{"formula": "BeCdSeTe", "sg": "Cc", "xc": "DFT-LDA", "remark": "doubtful: it includes the strain energy of another functional's geometry", "energy of mixing from Be2SeTe and Cd2SeTe in the I-42d structure [meV/atom]": 16.67}